| Compound | Case | Functional | Remark | ²⁹Si isotropic hyperfine coupling constant [MHz] | Anisotropic HF interaction constant b for ²⁹Si (defined by A∥ = a + 2b) [MHz] |
|---|---|---|---|---|---|
| Si | Ge<sub>Si</sub>–Co<sub>i</sub>, charge +1, spin 1, about C2v symmetry, nucleus: Si with 3 Si at 2.35 Å and 1 Ge at 2.39 Å, 4.58 Å from the atom with the most spin, mean of 2 alike | HSE06 | the isotropic part lacks core polarization | -3.55 | -0.52 |